Computed values

SCC-DFTB+LJ (tight binding) predicts that an isolated sheet of carbon (uniaxial strain of +1.2% in the sheet plane, transverse to the shortest primitive vector) has an E(ε) − E(0) of 4.586 meV atom⁻¹ and a uniaxial stress as force per unit width (positive for tension) of 4.591 N/m.
When unstrained Cu2ZnSnSe4 (I-4) is measured, the density is 5.67 g/cm³. When unstrained Cu2ZnSnSe4 (tetragonal, I-4) is measured, a = 5.694 Å. PBEsol predicts that kesterite Cu2ZnSnSe4 (I-4) (-0.75% biaxial strain in the (001) plane) has a lattice parameter a of 5.616 Å, a unit-cell parameter c of 11.43 Å, a density of 5.779 g/cm^3, a mean NN distance of 2.414 Å, a smallest first-neighbour distance of selenium of 2.379 Å and a distance from Se to its farthest first-shell neighbor of 2.587 Å.